intermetallic YCu2Al5 in Immm / r2SCAN / elastic constant C44 64.2 GPa / elastic constant C55 66.8 GPa / elastic constant C66 73.6 GPa
Au1 Nd2 O1 P2 in C2/m / r2SCAN / elastic constant C46 -27.4 GPa
AuSnSb2 in Cmmm / r²SCAN+rVV10 / elastic constant C44 68.5 GPa / elastic constant C55 12.7 GPa / elastic constant C66 8.0 GPa
C13H10ClNO in P-1 / r²SCAN+rVV10 / elastic constant C24 0.4 GPa / elastic constant C25 -0.4 GPa / elastic constant C26 0.3 GPa / elastic constant C34 -10.6 GPa / elastic constant C35 -2.2 GPa / elastic constant C36 -0.2 GPa
Ti6C3O2 in C2/m / r2SCAN / elastic constant C44 130 GPa / elastic constant C55 146 GPa / elastic constant C66 138 GPa / elastic constant C15 -2.8 GPa / elastic constant C25 2.0 GPa / elastic constant C35 -0.9 GPa
intermetallic Sr2PtGa in R3m / r²SCAN+rVV10 / elastic constant C11 59.1 GPa / elastic constant C12 39.5 GPa / elastic constant C13 14.0 GPa / elastic constant C33 26.2 GPa / elastic constant C44 4.6 GPa / elastic constant C14 2.0 GPa
intermetallic FeIr2 in Cmcm / r2SCAN / elastic constant C11 506 GPa / elastic constant C12 185 GPa / elastic constant C13 173 GPa / elastic constant C22 466 GPa / elastic constant C23 192 GPa / elastic constant C33 463 GPa
LiGaSiO4 in R3 / r2SCAN / elastic constant C11 154 GPa / elastic constant C12 78.8 GPa / elastic constant C13 52.4 GPa / elastic constant C33 209 GPa / elastic constant C44 39.0 GPa / elastic constant C14 0.6 GPa
SrPt2As2 (strontium platinum arsenide) in P21/c / r2SCAN / elastic constant C11 160 GPa / elastic constant C12 78.2 GPa / elastic constant C13 87.5 GPa / elastic constant C22 126 GPa / elastic constant C23 90.5 GPa / elastic constant C33 148 GPa
Sr2WO5 (strontium tungsten oxide) in Pnma / r2SCAN / elastic constant C44 60.5 GPa / elastic constant C55 66.1 GPa / elastic constant C66 46.2 GPa
SrTb2Se4 (strontium terbium selenide) in Pnma / r²SCAN+rVV10 / elastic constant C44 36.7 GPa / elastic constant C55 21.3 GPa / elastic constant C66 27.4 GPa
intermetallic YAu3Al7 in R-3c / r2SCAN / elastic constant C11 184 GPa / elastic constant C12 74.6 GPa / elastic constant C13 66.0 GPa / elastic constant C33 244 GPa / elastic constant C44 83.3 GPa / elastic constant C14 -2.0 GPa